Calculated properties

low-cristobalite SiO2(101) carrying 4.9 single (Q³) SiOH groups per 100 Å², reaction O-Sn(tBu)(NMe2)2* + H2O → O-Sn(tBu)(NMe2)(OH)* + HNMe2 (co-reactant's ligand exchange; following O-H* + Sn(tBu)(NMe2)3 → O-Sn(tBu)(NMe2)2* + HNMe2; the grafted Sn is bonded to one O of the surface), 1.63 nm² cell; r2SCAN+rVV10; vacuum-referenced highest occupied level of the reacted slab once any volatile product has desorbed -5.73 eV; post-reaction slab LUMO (vs. vacuum, any volatile product removed) -2.00 eV; shift in the cell's dipole toward the vacuum after the step and purge of any gaseous product, referenced to the pre-step surface -0.11 e Å
β-Si3N4(0001) with 6.0 × 10¹⁴ NH2/cm² and 6.0 × 10¹⁴ NH/cm², etch step (*N)2(*NH)Si(CH3) + H2O(g) → (*N)2(*NH)Si(OH) + CH4(g) (H2O replacing CH3), 1.50 nm² cell; r2SCAN+rVV10; position of the slab's highest filled level prior to reaction, with the vacuum level set to zero -4.31 eV; lowest unoccupied level of the slab relative to the vacuum level before reaction -0.57 eV; vacuum-referenced energy of the slab's highest occupied state after reaction and desorption of any volatile product -4.49 eV; E_LUMO of the reacted slab (E_vac = 0, any gas product removed) -0.58 eV